Simulation summary

Formula & Symmetry & System & Method & Remark & Result \\
\hline
ordered Sn0.125Ge0.75Si0.125 & Cm & - & r2SCAN meta-GGA & - & lattice constant a 15.11 Å; lattice parameter b 4.059 Å; cell length c 7.031 Å \\
ordered Ba2.5Ca0.5Mg2 & P4/mmm & - & r2SCAN meta-GGA & - & V/N 44.5 Å3/atom \\
TaWS3Se & P1 & Bi replacing Se (BiSe) (next to 2 Ta and 1 W), on 1 of 4 sublattice sites & HSE06+D3(BJ) & doubtful: it includes the strain energy of another functional's geometry & substitutional energy 1.61 eV \\
FeCoAl2 & P4/mmm & neutral Co-on-Al antisite, under +2.25% of biaxial strain in the (001) plane, 32-atom cell, from the pure elements & PET-OMat-S (machine-learned potential) & - & defect formation energy 1.27 eV \\
Pb6S2Se3Te & Pm & Ag replacing Pb (AgPb) (site 5 of 6), on 1 of 12 sublattice sites & vdW-DF-C09 & doubtful: it includes the strain energy of another functional's geometry & substitutional energy 1.86 eV \\
Ag3AsS4 & Pmn2_1 & Bi replacing Ag (BiAg) (site 1 of 2), on 1 of 12 sublattice sites & r2SCAN meta-GGA & - & average bond length at the dopant site (4 nearest neighbors) 2.773 Å; ΔV_atom/V_atom 1.094 % \\
W5Mo5Ge6 & P1 & neutral Ge vacancy (next to 5 Mo and 5 W), 32-atom cell, from the pure elements & r2SCAN meta-GGA & - & defect formation energy 1.82 eV \\
ScIBr & P2_1/m & two-dimensional structure, 1-layer-thick film & rVV10 & - & vacuum work function 3.50 eV \\